DFT results

formula & system & theory & remark & mean effective coordination number of Sc & mean bond length of Sc [Å] & mean Bader charge of Sc [e] & shortest distance from Sc to Sc [Å] & shortest distance from Sc to O vacancy [Å] & mean change in the bond vectors far from the dopants [Å] \\
\hline
unsupported ultrathin film of rutile-phase TiO₂ (P42/mnm) consisting of 6 cation planes parallel to (110) & (2×1) slab cell, clean, 2 Sc-for-Ti substitution and 1 V_O per 38 Å² surface unit cell, dopants in the surface cation plane & r2SCAN+rVV10 & not checked against measurements & 5.0 & 2.038 & 2.08 & 3.56 & 1.90 & 0.02 \\
unsupported ultrathin film of rutile-phase GeO₂ (P42/mnm) consisting of 6 cation planes parallel to (110) & (2×1) slab cell, clean, 2 Sc-for-Ge substitution and 1 V_O per 36 Å² surface unit cell, dopants in the surface cation plane & r2SCAN+rVV10 & not checked against measurements & 5.85 & 2.157 & 2.13 & 2.99 & 3.21 & 0.01 \\